Computed values

## wurtzite Ga0.75Sc0.25N with La on 16.7% of the cation sites, stress-free, one quasi-random Ga28Sc12La8N48 cell, uniform polarization reversal through the layered hexagonal structure
r²SCAN results
remark: the same calculation in r2SCAN+rVV10 missed its lab check; real films switch at far lower fields
theoretical intrinsic coercivity from the steepest slope of the polarization-reversal path, forward: 20.1 MV/cm
intrinsic E_c from the steepest slope of the path (backward): 22.4 MV/cm

## diamond-cubic germanium (Fd-3m), nitrogen–oxygen complex (N_Ge–O_i), at the measured lattice, charge -1, atom: Ge with 1 O at 1.77 Å, 1 N at 1.90 Å and 2 Ge at 2.44 to 2.53 Å, 1.8 Å from the defect
r2SCAN ΔSCF results
remark: such values missed their lab check; one k-point can split like atoms by about 0.3 eV
initial-state contribution to the Ge 2p core-level shift relative to the perfect crystal: 0.04 eV
final-state term of the Ge 2p CLS (referenced to the defect-free bulk): 0.43 eV

## zinc-blende gallium monoarsenide, antimony on the gallium site, charge +2, no free-carrier scattering
HSE06 (partly with r2SCAN force constants) + T-matrix and Boltzmann transport results
remark: the same calculation in r2SCAN missed its lab check on dopants that give free carriers; the defect's scattering is probably a little low; the change in the bonds probably reaches beyond the atoms calculated; from a small supercell, whose images affect the defect strongly
n_defect for a 10% reduction in κ_L at room temperature: 3.3e+19 per cm³
n_defect for a 50% reduction in κ_L at room temperature: 4.8e+20 per cm³

## Si36N22C28H54 model of a-SiCN:H at 39 at% H, one Ne atom, at one cell's lowest site, centred 2.72 Å from the nearest atom of the undisturbed glass, closest contact Ne to H 2.73 Å
r2SCAN on r2SCAN+rVV10 geometries results
remark: not checked against measurements; the glass is a bond-switching model
insertion energy (from the gas phase, negative when bound): -0.05 eV